Calculated properties

With r²SCAN+rVV10, we obtain for a top Al atom (originally bonded to 3 F and 3 O) carrying 1 Br (the surface has 1 F fewer) on F-terminated α-Al2O3(0001) (10.2 F/nm²) (on a reconstructed surface, cell area 1.37 nm²) (remark: the starting site has a lower form; the surface has many rebuilt forms, and lower ones may exist) a QTAIM charge of the Al atom of 2.59 e, an outward shift of the Al atom of 0.00 Å, a shortest aluminum–surface bond length of 1.89 Å and a remaining back-bond count of the Al atom to the surface of 4. Calculations on a top Al atom (originally bonded to 5 F) carrying 1 THF on α-AlF3(01-12) at its fivefold site (1.92 nm² cell) with r²SCAN+rVV10 yield a QTAIM charge of the Al atom of 2.66 e, a total Bader charge on the ligands of 0.05 e, an outward shift of the Al atom of 0.26 Å, a shortest aluminum–surface bond length of 1.79 Å and a remaining back-bond count of the Al atom to the surface of 5.